Calculated properties

With transition-state theory with Eckart tunneling on PBE0-D3(BJ)//ωB97X-D3(BJ), we obtain for the exchange reaction MoH2Cl2(g) + BH3(g) → MoH3Cl(g) + BH2Cl(g) (remark: not checked against measurements; in ωB97M-V at 300 °C it's limited by the products' separation, so only an upper bound; overstated, as the saddle lies below the reactants; the pair may be trapped as a complex) a log₁₀[k∞(100 °C)/(cm³ molec⁻¹ s⁻¹)] of -16.0, a log₁₀[k∞(200 °C)/(cm³ molec⁻¹ s⁻¹)] of -14.5, a log₁₀[k∞(300 °C)/(cm³ molec⁻¹ s⁻¹)] of -13.5 and a log₁₀[k∞(400 °C)/(cm³ molec⁻¹ s⁻¹)] of -12.8.
Calculations on the gas-phase protolysis TaBr5 + (CH3)3CNH2 → Ta((CH3)3CNH)Br4 + HBr with transition-state theory with Eckart tunneling on PW6B95-D3(BJ)//ωB97X-D3(BJ) (remark: the same calculation in ωB97M-V missed its lab check on rates) yield a log₁₀[k∞(100 °C)/(cm³ molec⁻¹ s⁻¹)] of -20.2, a log₁₀[k∞(200 °C)/(cm³ molec⁻¹ s⁻¹)] of -19.2, a log₁₀[k∞(300 °C)/(cm³ molec⁻¹ s⁻¹)] of -18.6 and a log₁₀[k∞(400 °C)/(cm³ molec⁻¹ s⁻¹)] of -18.1.